H2O adsorbed on bare Cu(111), coverage 1.14 per nm², intact by r2SCAN+rVV10 (remark: this method missed its lab check) → adsorption energy E_ads (negative = exothermic) -0.43 eV
Si2Cl6 adsorbed on bare NiSi(010), in the setting Pnma, whose b is the shortest axis, coverage 0.89 per nm², intact by rev-vdW-DF2 (remark: not checked against measurements; may include a relaxation of the slab itself; the thin slab distorts; the surface is metastable, as it has a lower form; at best metastable, as a reacted form is lower in r2SCAN+rVV10) → adsorption energy E_ads (negative = exothermic) -0.62 eV
GaEt3 adsorbed on Ge(100)-(2×1), with one H on each dimer atom, coverage 0.78 per nm², intact by r2SCAN+rVV10 (remark: not checked against measurements) → adsorption energy E_ads (negative = exothermic) -0.68 eV
Ta(NMe2)5 adsorbed on fluorinated α-Al2O3(0001), with 15.3 bridging F per nm², molecular adsorption, coverage 0.73 nm⁻² by HSE06-D3//r2SCAN+rVV10 (remark: not checked against measurements) → adsorption energy E_ads (negative = exothermic) -0.80 eV